Computed values

[Tersoff (force field)] Ge in P4₂/mnm, neutral vacancy (site 1 of 2), 48-atom cell, from the pure elements: energy of formation = 3.74 eV
[SG4] Cu4Te2S in P21/m, neutral N interstitial, 28-atom cell, from the pure elements (remark: doubtful: it includes the strain energy of another functional's geometry): energy of formation = 1.72 eV
[PBEsol] Sr2Sb2O2S3 in C2/m, neutral O interstitial, 27-atom cell, from the pure elements: energy of formation = -1.02 eV
[MACE-MPA-0 (machine-learned potential)] YAuIn in P31m, neutral Au-site vacancy (next to 6 In and 3 Y), 27-atom cell, from the pure elements: energy of formation = 1.54 eV